Simulation summary

compound & space group & system & functional & remark & result \\
\hline
alpha-quartz SiO2 & P3221 & P on Si's site next to interstitial O, net spin 1 μB at charge 0 and 0 μB at charge -1, in a metastable form at charge -1 & HSE & such values missed their lab check & relaxation energy in charge state 0, from the equilibrium geometry of charge state -1 1.59 eV; Huang–Rhys factor S for relaxation in charge state 0 from the geometry of charge state -1 40; energy of the effective phonon mode at charge 0, 1D configuration coordinate for the 0/-1 transition 34 meV; relaxation energy in charge state -1, from the equilibrium geometry of charge state 0 1.70 eV; Huang–Rhys factor S for relaxation in charge state -1 from the geometry of charge state 0 41; energy of the effective phonon mode at charge -1, 1D configuration coordinate for the 0/-1 transition 36 meV \\
wurtzite GaN & P63mc & O on N's site next to interstitial H, net spin 1 μB at charge +1 and 0 μB at charge 0, in a metastable form at charge +1 & HISS & one charge is never the lowest (negative U); the pair isn't bound at some charges; such values missed their lab check & PL FWHM (0 K, electron capture, initial charge +1) 0.62 eV \\
bare (0001) surface of α-Al$_{2}$O$_{3}$ & - & surface Al atom (bonded to 3 O, and to Cl of the adsorbate; 0.7 Å above the adsorbate-free surface's top heavy atom) beside intact adsorbed WOCl4, adsorption density 0.73 nm⁻² & r²SCAN+rVV10 & partly dissociated, with a bond stretched by over 18%; at best metastable, as a reacted form is lower; a bond of the surface opens & length of the shortest aluminum–oxygen bond 1.70 Å; distance from Al to its farthest bonded O neighbor 1.88 Å; r(Al_surf–Cl_ads) 2.21 Å \\
zircon-type ZrSiO$_{4}$ & - & complex of an aluminum atom occupying a silicon lattice site and an oxygen monovacancy, charge +2, spin 1/2, about C1 symmetry, nucleus: Al with 4 O at 1.69 to 1.85 Å, part of the defect, 2.83 Å from the atom with the most spin & PBEsol on HSE06 geometries & the isotropic part lacks core polarization & ²⁷Al isotropic hyperfine coupling constant -0.85 MHz; b(²⁷Al) = (A$_{∥}$ − A$_{iso}$)/2 0.66 MHz \\
hydroxylated monoclinic HfO2(-111), with 2.3 terminal OH and 2.3 bridging OH per nm² & - & surface Hf atom (bonded to 6 O and H, and to C of the adsorbate; 1.8 Å below the adsorbate-free surface's top heavy atom) beside intact adsorbed AlHMe2, coverage 0.76 per nm² & r²SCAN ΔSCF on r²SCAN+rVV10 geometries & its lab check passed, but had no case like this; its calibration, in a metal, may not carry over; a bond of the surface opens; less sure for a transition metal in a compound & binding energy E$_{b}$ of the hafnium 4f7/2 level with respect to the vacuum level of the surface without adsorbates (calibrated to one measured line) 21.42 eV \\
bare InAs(110) surface & - & neutral S atom on As's site, 1.57 nm² simulation cell & r²SCAN+rVV10 & - & bond-averaged d(S–host) for S in the surface atomic layer 2.58 Å; mean S–host bond length with S one atomic layer below the topmost layer 2.65 Å; ⟨d(S–host)⟩ for S in atomic layer 3 2.67 Å; mean length of the S atom's bonds to the host in the fourth atomic layer 2.65 Å; average S–host bond length for S in the sixth atomic layer 2.66 Å \\
amorphous In-Ga oxide (In:Ga = 3:1) & - & In atom (bonded to 6 O at 2.06 to 2.38 Å), defect-free, quenched sample 7 & r²SCAN & such values missed their lab check, which had only other elements; a learned potential made the glass & ¹¹⁵In NMR quadrupolar coupling parameter C_Q -302 MHz; EFG asymmetry parameter η 0.77 \\
otherwise clean InP(110) & - & reaction Cl* + H* → HCl(g) (recombinative desorption) at two bonded surface atoms (In-Cl and P-H), 1.47 nm² cell & transition-state theory on RPBE//r²SCAN+rVV10 & r2SCAN+rVV10 missed its lab check on barriers & decadic logarithm of the kinetic constant for passing over the barrier, k in s⁻¹, at 400 °C 4.2; decadic logarithm of the kinetic constant for passing over the barrier, k in s⁻¹, at 550 °C 5.8; decadic logarithm of the kinetic constant for passing over the barrier, k in s⁻¹, at 700 °C 6.9 \\
adsorbed O$_{2}$ on Ir(111) (cyclopentadienyl precoverage 1.2 nm⁻²) & - & periodic surface cell of 1.61 square nanometres & optB88-vdW//rev-vdW-DF2 & the same calculation in rev-vdW-DF2 missed its lab check on clean surfaces & adsorption energy ΔE$_{ads}$ (exothermic negative) -1.65 eV \\
hydrogen-terminated silicon (100)-(2×1) with one hydrogen atom at each end of every dimer & - & band of the scissor of CH2 bonded to two C (one mode per cell) at the reacting site after the step Si-H* + Ru(EtCp)(dmpd) → Si-Ru(EtCp)* + Hdmpd (dmpd = 2,4-dimethylpentadienyl), slab model with a cell area of 1.2 nm² & GGA-PBEsol & the product may have lower forms & harmonic frequency ω 1390 1/cm \\
*CH$_{3}$CH$_{2}$OH → *CH$_{3}$CH$_{2}$O + *H on N(CH$_{3}$)$_{2}$*-precovered Mo(110), 4.5 N(CH$_{3}$)$_{2}$* nm⁻² & - & periodic surface cell of 1.12 square nanometres & r²SCAN+rVV10//rev-vdW-DF2 & not checked against measurements; the layer rearranges into a higher form than its reference, and a lower one may exist & reaction energy E$_{rxn}$, non-interacting separate adsorbates -1.84 eV \\
cubic tungsten mononitride (WN) & Pm$\bar{3}$m, no. 221 & one O atom captured by the N monovacancy & r²SCAN+rVV10 on rescaled r²SCAN geometries & not checked against measurements; the lowest interstitial has a host atom off its site, which may take a high barrier to reach; in the undisturbed crystal it would dissolve less, bind to vacancies much more strongly and perhaps move faster & log₁₀ c$_{v}$ for 50% O trapping at 100 °C (c$_{v}$ in vacancies per host atom) -42.3; log₁₀ c$_{v}$ for 50% O trapping at 400 °C (c$_{v}$ in vacancies per host atom) -23.3; log₁₀ c$_{v}$ for 50% O trapping at 800 °C (c$_{v}$ in vacancies per host atom) -14.5 \\
amorphous In-Ga-Zn oxide (In:Ga:Zn = 3:2:1) & - & O atom (neighbours In at 2.04 Å (which has 5 O), In at 2.07 Å (5 O), In at 2.28 Å (7 O); 3.88 Å from the defect) at an O vacancy with one H 2.9 Å away (charge -1; as H on metal; the missing O was bonded to 1 In, 1 Ga and 2 Zn; the metals nearest to the vacant site are Ga at 1.7 Å, In at 1.9 Å, Zn at 2.2 Å, Zn at 2.3 Å and In at 3.6 Å) & r²SCAN & not checked against measurements; a learned potential made the glass; it may ionize in a larger cell; metals trap two of the electrons, and in HSE06 such forms are almost never as stable as charge +1; without the cell's charged background, about 0.2 eV higher per unit of positive charge; with the core hole its sign may differ & O 1s binding energy shift without final-state effects, relative to the O average in the defect-free film -0.52 eV; initial-state O 1s core-level binding energy shift relative to the same atom in the defect-free structure -0.43 eV \\
bixbyite indium(III) oxide & Ia$\bar{3}$, no. 206 & complex of a silicon atom occupying an indium lattice site and a silicon atom occupying an indium lattice site, charge +2, C1 symmetry, local vibrational mode: the 6th highest of 8 found about its light atoms & r²SCAN & its lab check passed, but had no case like this; further local modes may be missing & vibrational isotope shift Δν in the harmonic approximation with both Si atoms of the complex changed from ²⁸Si to ³⁰Si -11.2 1/cm; ¹⁶O → ¹⁸O isotope shift of the harmonic frequency for an O atom 1.70 Å from the defect Si atom -9.5 1/cm \\
(10$\bar{1}$0) surface of ruthenium carrying 1.1 O per nm² on the terrace & - & etch step *Ru + *O → RuO(g) (the Ru is an adatom, and takes O from the terrace), in-plane supercell area: 0.92 nm2 & rev-vdW-DF2//r²SCAN+rVV10 & not checked against measurements; its electronic state is in doubt; r2SCAN+rVV10's magnetism here may be an artefact; the open-shell product is less sure & ΔE to the separated products 6.50 eV \\
amorphous Ga-Zn-O with Ga:Zn = 5:1 & - & O atom (bonded to 3 Ga; 2.61 Å from the defect) (the lower in shift of 2 such) at an O vacancy holding two H (charge +2; as one H on metal and a hydroxyl; the missing O was bonded to 3 Ga; nearest metals Ga at 1.9 Å, Ga at 2.0 Å, Ga at 2.1 Å, Zn at 3.0 Å and Ga at 3.1 Å) & r²SCAN & not checked against measurements; a learned potential made the glass; without the cell's charged background, about 0.2 eV higher per unit of positive charge; with the core hole its sign may differ & O 1s binding energy shift without final-state effects, relative to the O average in the defect-free film 0.21 eV; initial-state O 1s core-level binding energy shift relative to the same atom in the defect-free structure 0.70 eV \\
rutile SnO2 & P42/mnm & interstitial Pt, in the lowest form on its migration path & GGA-PBEsol & not checked against measurements & relaxation volume in charge state +2 with the Fermi level at the valence band maximum 15.1 Å^3; relaxation volume at charge +2, Fermi level at the bottom of the conduction band 32.3 Å^3 \\
inward diffusion of B at the Si-terminated PtSi(011) surface & - & axes b < a < c, 1.3 B atoms/nm², from its most stable site up to 2.37 Å deep to that 2.37 to 4.73 Å deep & RPBE + harmonic transition-state theory on rescaled rev-vdW-DF2 geometries and vibrations & not checked against measurements; a host atom moved far off its site & rate constant at 200 °C expressed as log₁₀(k/s⁻¹) -0.3; rate constant at 300 °C expressed as log₁₀(k/s⁻¹) 2.1; rate constant at 400 °C expressed as log₁₀(k/s⁻¹) 3.7 \\
In dangling bond (backed by two P and one O) with added OH near the interface of Al2O3 on In-terminated InP(001) & - & bottom cation-terminated (001) InP/Al$_{2}$O$_{3}$ interface #2, site 0.3 Å into InP & HISS & one site in one model; the defect moves or rebonds away from this site; the site was built around H, so may be tight; a lower structure may be missing; the passivant also bonds to other atoms; not checked against measurements & passivation reaction energy (negative if exothermic) exchanging atoms with O$_{2}$ molecules and H$_{2}$ molecules at a Fermi level at mid-gap of InP -3.00 eV; passivation reaction energy (negative if exothermic) from H$_{2}$O, releasing 1/2 H$_{2}$, Fermi level at mid-gap of InP -0.24 eV \\
O vacancy near the interface of SiO$_{2}$ on polar Al$_{0.25}$Ga$_{0.75}$N surfaces & - & Al$_{0.25}$Ga$_{0.75}$N(000$\bar{1}$)/a-SiO$_{2}$, N face, interface 2, 2.7 Å into a-SiO$_{2}$, site coordinated by 2 Si & HSE & one site in one model & net spin polarization N↑ − N↓ in charge state +1 1 μ_B; minimum silicon–silicon separation across the vacancy in the +1 charge state 3.57 Å; maximum Hirshfeld spin moment on a single atom (Si), charge state +1 0.64 μ_B \\